Computed values

CaYPd5Si2 in P4/mmm by r2SCAN meta-GGA => shear modulus 45.7 GPa, Young's modulus 122 GPa, Poisson ratio 0.33, density 7.75 g/cm³, hydrostatic bulk modulus 120 GPa, universal anisotropy index 0.58
Ho2Al in Pnma by r2SCAN meta-GGA => shear modulus 32.9 GPa, Young's modulus 83.2 GPa, Poisson ratio 0.27, density 7.69 g/cm³, hydrostatic bulk modulus 58.6 GPa, universal anisotropy index 0.45
CrVO4-type titanium(III) phosphate by r2SCAN+U shifted to the HSE06 gap => refractive index at long wavelengths 1.81, electronic permittivity 3.29, refractive index at 589 nm 1.85, birefringence at long wavelengths 0.124, birefringence at 589 nm 0.136, Abbe number 35
Sm(SeO3)Cl in Pnma, #62 by r2SCAN shifted to the HSE06 gap => refractive index at long wavelengths 1.78, electronic permittivity 3.17, refractive index at 589 nm 1.81, birefringence at long wavelengths 0.096, birefringence at 589 nm 0.104, Abbe number 40
NaCa2PuO6 in P2_1/c, #14 by r2SCAN meta-GGA => mean electron effective mass 20.00 m_e
Y6Zn2S in P21/c by r2SCAN meta-GGA => resistivity times mean free path along worst axis 114 ×10⁻¹⁶ Ω m², spin polarisation of current 89 %
orthorhombic potassium rhodanide by r2SCAN meta-GGA => electrons per atom (filled shells, K 3p) 6.0, band centre from the valence band top (filled shells, K 3p) -12.52 eV, electrons per atom (filled shells, C 2p) 2.1, band centre from the valence band top (filled shells, C 2p) -4.00 eV, electrons per atom (filled shells, N 2p) 3.7, band centre from the valence band top (filled shells, N 2p) -3.19 eV
Ag2NiGaF7 in Imma by r2SCAN+U => field gradient Vzz (Ni) -2.57 ×10²¹ V/m², field gradient's asymmetry (Ni) 0.05, quadrupole coupling size (Ni) 10.1 MHz, highest NQR line (Ni) 5.03 MHz, field gradient Vzz (Ga) 1.38 ×10²¹ V/m², field gradient's asymmetry (Ga) 0.32
ordered NiSb1.5As0.5 in Pm, #6 by HSE06 hybrid DFT => calculated band gap with spin-orbit coupling 0.00 eV
NaNdSe2 in R-3m, #166 by r2SCAN+rVV10 => electron mass (in the ab plane) 0.44 m_e, electron mass (along c) 0.61 m_e
FeCo3Pt in P2_1/m, #11 by r2SCAN meta-GGA => nearest neighbours (Co–Co) 2.44 Å, nearest neighbours (Fe–Co) 2.45 Å, nearest neighbours (Co–Pt) 2.55 Å
SrZrCu4Al2 in P-6m2, #187 by r2SCAN meta-GGA => formation energy -0.26 eV/atom